Simulation summary

Compound, Case, Functional, Remark, Integrated spin density summed over all N sites [electrons], Integrated spin density summed over all P sites [electrons], Integrated spin density summed over all Si sites [electrons]
β-trisilicon tetranitride, "P substitutional on Si adjacent to a P substitutional on Si, charge +1, spin 1/2, about C1 symmetry", DD-PBE0 on HSE06 geometries, this charge is never the stable one, 0.44, 0.49, 0.08